formula	symmetry	theory	calculated widest gap near the Fermi level [eV]	calculated gap between filled and empty levels [eV]
ZrGeO4	I-4m2	PBEsol	3.298	3.298